{"formula": "S diffusion along the Rh(111)/Ta-terminated WC-type TaN(0001) coincidence interface", "case": "domain-matched at 16:13 surface unit cells, 13.9° twist, TaN carrying strains of 1.5% and 1.5%", "xc": "DFT-PBEsol", "remark": "the same calculation in r2SCAN missed its lab check; an idealized interface; may depend on the cell's width", "relative stability of the S_Rh–V_Rh pair (energy above the most stable S state there) [eV]": 0.73}